{"compound": "EuS", "space_group": "Fm-3m", "method": "LDA", "remark": "doubtful", "density of states within about 0.2 eV of the Fermi energy [states/eV per atom]": 0.836, "spin polarization near the Fermi level [%]": 80.94}
{"compound": "Sr2IrO4", "space_group": "I4/mmm", "method": "r2SCAN", "density of states within about 0.2 eV of the Fermi energy [states/eV per atom]": 0.501}
{"compound": "Ni3Ag3Sn2", "space_group": "Pmm2", "system": "biaxially strained by -1% in the (010) plane", "method": "PBE", "density of states within about 0.2 eV of the Fermi energy [states/eV per atom]": 0.607}
{"compound": "ScB3N4", "space_group": "P-6m2", "system": "keeping the AlB3N4 lattice", "method": "r2SCAN+rVV10", "density of states within about 0.2 eV of the Fermi energy [states/eV per atom]": 0.190}
{"compound": "HfSe2", "space_group": "P6_3/mmc", "method": "rVV10", "remark": "doubtful", "density of states within about 0.2 eV of the Fermi energy [states/eV per atom]": 0.130}
{"compound": "NbWS2Se2", "system": "sheet", "method": "PBEsol", "density of states within about 0.2 eV of the Fermi energy [states/eV per atom]": 0.551}
{"compound": "InBi", "space_group": "P63/mmc", "method": "LDA", "remark": "doubtful", "density of states within about 0.2 eV of the Fermi energy [states/eV per atom]": 0.536}
{"compound": "FeRu", "space_group": "P4/mmm", "system": "uniaxially strained by +1% along [100], zero transverse strain", "method": "PBE", "remark": "doubtful", "density of states within about 0.2 eV of the Fermi energy [states/eV per atom]": 1.443, "Fermi-surface average of vF [10⁵ m/s]": 4.213, "strain energy Es [meV per atom]": 1.971, "stress along the uniaxial loading direction (positive for tension) [GPa]": 4.139}
{"compound": "Y2MnFeO6", "space_group": "P-6m2", "method": "PBEsol", "remark": "not the ground state", "density of states within about 0.2 eV of the Fermi energy [states/eV per atom]": 0.293, "spin polarization near the Fermi level [%]": 34.97, "highest spin moment of any atom [μB]": 3.172}
{"compound": "Cd2SeTe", "space_group": "P-6m2", "method": "optB86b-vdW", "density of states within about 0.2 eV of the Fermi energy [states/eV per atom]": 0.164, "Fermi-surface average of vF [10⁵ m/s]": 3.936}
{"compound": "fluorite-type TiH2", "system": "external pressure of 4.5 GPa", "method": "PBE", "density of states within about 0.2 eV of the Fermi energy [states/eV per atom]": 0.567, "Fermi-surface average of vF [10⁵ m/s]": 1.935, "intraband plasma frequency ωp (isotropic average) [eV]": 2.926, "ρ × λ (directional average) [10⁻¹⁶ Ω m²]": 10.72}
{"compound": "YTiSi", "space_group": "P4/nmm", "method": "PBE", "density of states within about 0.2 eV of the Fermi energy [states/eV per atom]": 0.939, "spin polarization near the Fermi level [%]": -10.32, "highest spin moment of any atom [μB]": 0.237}
{"compound": "CaLa2Hf", "space_group": "P-3m1", "method": "PBE", "density of states within about 0.2 eV of the Fermi energy [states/eV per atom]": 1.283, "Fermi-surface average of vF [10⁵ m/s]": 2.639}
{"compound": "NiH", "space_group": "Fm-3m", "method": "r2SCAN", "remark": "doubtful", "density of states within about 0.2 eV of the Fermi energy [states/eV per atom]": 0.379}
{"compound": "Fe2CoPd", "space_group": "Pmmm", "method": "PBEsol", "density of states within about 0.2 eV of the Fermi energy [states/eV per atom]": 1.022, "Fermi-surface average of vF [10⁵ m/s]": 2.835, "spin polarization near the Fermi level [%]": -69.15, "highest spin moment of any atom [μB]": 2.711}
{"compound": "gamma TiAl", "method": "LDA", "density of states within about 0.2 eV of the Fermi energy [states/eV per atom]": 0.949, "Fermi-surface average of vF [10⁵ m/s]": 3.538}
{"compound": "HfZrTiSe6", "space_group": "P3m1", "method": "PBE+D3(BJ)", "remark": "doubtful", "density of states within about 0.2 eV of the Fermi energy [states/eV per atom]": 0.170}
{"compound": "FeNiCdZn", "space_group": "Pmm2", "system": "biaxially strained by -1.2% in the (001) plane", "method": "PBE", "density of states within about 0.2 eV of the Fermi energy [states/eV per atom]": 0.613, "Fermi-surface average of vF [10⁵ m/s]": 3.519, "spin polarization near the Fermi level [%]": -46.72, "highest spin moment of any atom [μB]": 2.641, "strain energy Es [meV per atom]": 2.444, "mean biaxial stress (tension positive) [GPa]": -1.987}
{"compound": "BiSbTe3", "space_group": "C2/m", "method": "LDA", "density of states within about 0.2 eV of the Fermi energy [states/eV per atom]": 0.055}
{"compound": "Fe3PtNi2", "space_group": "C2/m", "system": "biaxially strained by +1% in the (001) plane", "method": "revPBE", "density of states within about 0.2 eV of the Fermi energy [states/eV per atom]": 0.617, "spin polarization near the Fermi level [%]": -50.27, "highest spin moment of any atom [μB]": 2.841}
{"compound": "HfWCN", "space_group": "R3m", "system": "external pressure of 15 GPa", "method": "LDA (VWN)", "density of states within about 0.2 eV of the Fermi energy [states/eV per atom]": 0.301, "Fermi-surface average of vF [10⁵ m/s]": 6.644}
{"compound": "AuAg2Sn", "space_group": "Pmm2", "method": "PBE", "density of states within about 0.2 eV of the Fermi energy [states/eV per atom]": 0.287}
{"compound": "Pt", "space_group": "Fm-3m", "method": "PW91", "density of states within about 0.2 eV of the Fermi energy [states/eV per atom]": 1.783, "Fermi-surface average of vF [10⁵ m/s]": 4.357}
{"compound": "ordered In0.5Al0.5P0.5Sb0.5", "space_group": "R3m", "system": "keeping the InGaPSb lattice", "method": "LDA", "density of states within about 0.2 eV of the Fermi energy [states/eV per atom]": 0.074}